First-principles data

compound  space group  theory  remark  result
C4Ta3Ti  Pm-3m  PBE  -  average volume per atom 11.0 Å³ per atom
vacancy-ordered double perovskite Cs2SnCl6  Fm-3m  PBEsol  doubtful  reciprocal of the direction-averaged inverse hole effective mass 1.677 mₑ